First-principles data

GeSb2SeTe3, 2D sheet, isotropic in-plane strain of -2.4% by DFT-HSE06 (remark: doubtful: the step to a band edge, which was taken from another method's bands, may not hold here) => ionization potential 5.0 eV
MoS2, sheet, on the lattice of MoSe2 by DFT-PBEsol => ionization potential 5.7 eV
Sb2SeTe2, sheet, -1% uniaxial strain along a shortest lattice vector by HSE06@PBE (remark: doubtful) => ionization potential 5.4 eV
NaSbSeTe, sheet, +1.2% uniaxial strain along a shortest lattice vector by HSEsol => ionization potential 5.0 eV
InGaTe2, 2D sheet by PBE+D3 (remark: doubtful) => ionization potential 5.3 eV
SnO, 2D sheet, isotropic in-plane strain of +1.6% by PBE+D3 => ionization potential 5.4 eV
GeS, 2D sheet, +1.5% uniaxial strain along the shortest lattice vector, other dimensions fixed by PBE+D3 => ionization potential 5.1 eV
MoSSe, sheet, +3% biaxial strain in its plane by WC => ionization potential 5.6 eV
InGaSSe, 2D sheet, +2% uniaxial strain along the shortest lattice vector, other dimensions fixed by PBEsol+D3(BJ) (remark: doubtful) => ionization potential 5.8 eV
AlBAs2, sheet by DFT-HSE06 => ionization potential 5.5 eV
Hf4ZrS10, sheet, +3% uniaxial strain in its plane, at right angles to a shortest lattice vector by DFT (LDA) => ionization potential 6.4 eV
GeP, 2D sheet by DFT-PBEsol => ionization potential 5.6 eV
HfZrTe2Se2, 2D sheet, isotropic in-plane strain of +0.8% by DFT-r2SCAN => ionization potential 4.9 eV
Ge4NH4Br, 2D sheet by DFT-r2SCAN (remark: doubtful) => ionization potential 4.8 eV
CrFeBr6, 2D sheet, isotropic in-plane strain of +0.8% by rSCAN (remark: not the ground state) => ionization potential 7.1 eV
ScSbSeTe2, 2D sheet by DFT-PBE (remark: doubtful) => ionization potential 5.7 eV
BSb, sheet, +2% biaxial strain in its plane by DFT-PBE => ionization potential 4.7 eV
SnSb2S2Te2, 2D sheet by DFT-PBEsol (remark: doubtful) => ionization potential 4.6 eV
Hf3Zr2S10, 2D sheet, uniaxial ε = +1% along the shortest lattice translation by RPBE => ionization potential 6.4 eV
SnW3Se6Te2, sheet by DFT-PBEsol (remark: doubtful) => ionization potential 4.6 eV
CaH4ZnO4, sheet, +0.5% biaxial strain in its plane by rev-vdW-DF2 => ionization potential 4.4 eV
Al2SeS, sheet, +3% biaxial strain in its plane by RPBE => ionization potential 5.8 eV
Al4TeSe2S, 2D sheet by DFT-r2SCAN (remark: doubtful) => ionization potential 5.8 eV
FeGaO2Br2, 2D sheet by DFT (LDA) (remark: doubtful) => ionization potential 6.6 eV
InSbSeTe2, sheet, on the lattice of BiSbSeTe2 by DFT-PBE => ionization potential 5.1 eV
ZrSe3, sheet, +0.8% biaxial strain in its plane by DFT-PBEsol => ionization potential 5.3 eV
MoW3S2Se6, sheet, -1.5% biaxial strain in its plane by PW91 (remark: doubtful) => ionization potential 5.1 eV
Sn2SeTe, 2D sheet by DFT-r2SCAN (remark: doubtful: the k-points may have missed a band edge, or a crossing of bands) => ionization potential 4.3 eV
WS2, 2D sheet by DFT-PBE => ionization potential 5.7 eV
SnBiSbTe4, 2D sheet, uniaxial strain of +2% in the sheet plane, transverse to the shortest primitive vector by DFT (LDA) => ionization potential 5.3 eV
VSSe, 2D sheet by DFT-HSE06 => ionization potential 6.4 eV
SbInSe2Te, 2D sheet, isotropic in-plane strain of +2% by DFT-PBEsol => ionization potential 5.4 eV